Calculated properties

MgAl2H8 (magnesium tetrahydroaluminate), sheet
functional: PBEsol
remark: without LO-TO splitting
highest Γ-point phonon frequency: 2015 cm^-1